DFT results

* calcium nickel arsenide CaNi6As4 [P-6m2]: r²SCAN density of states within about 0.4 eV of the Fermi energy 0.568 states/eV per atom
* H4MnPO5F [P-1], neutral point defect V(H) (site 3 of 4), relative to the pure elements, supercell of 24 atoms: rVV10 formation energy 1.1 eV
* InGaTe [P3m1], (11-20) surface, 4.2 Å film: HSE06 (remark: doubtful: it includes the strain energy of another functional's geometry) E_surf 0.2 J m⁻²
* Sr2CoO2Cl2 [I4/mmm], neutral point defect H(i), supercell size: 35 atoms: r²SCAN greatest distance moved by any host atom 0.261 Å
* intermetallic Y6Cu4AgAu [I4/mmm]: PET-MAD-S 1.6 (machine-learned potential) S-wave velocity of the polycrystalline material 2.140 km s⁻¹, Debye characteristic temperature from elastic data 255.4 K
* Cd5ZnS5Se [Cm]: PBEsol ΔHf -0.6 eV atom⁻¹
* vanadium sulfide V5S4 [I4/m], (101)-oriented surface, film thickness 8.8 Å: r²SCAN E_surf 1.6 J m⁻²
* Cd3Hg5Be2S2Te8 [Pm]: r²SCAN density 6.588 g/cc, average nearest-neighbor distance ⟨dNN⟩ 2.634 Å, lattice parameter a 7.645 Å, unit cell dimension b 4.428 Å, unit cell dimension c 18.36 Å, β (conventional cell) 97.86 °
* (001) intermetallic Ag2In surface [Cmcm], film thickness 12.0 Å: PET-OMat-S (machine-learned potential) E_surf 0.5 J m⁻²
* A15 Nb3Ir, point defect Mg(Ir), substituted fraction x = 1/8: r²SCAN lattice parameter a 5.162 Å, average distance from the dopant site to its 12 nearest neighbors 2.924 Å, change in average atomic volume 0.724 %
* Cu4ICl3 [P-43m]: GFN1-xTB (tight binding) calculated band gap 1.8 eV
* vanadium tungsten boride V2WB6 [P6/mmm], neutral point defect Vac(V), relative to the pure elements, supercell of 27 atoms: OFR2 (remark: doubtful: it includes the strain energy of another functional's geometry) formation energy 1.1 eV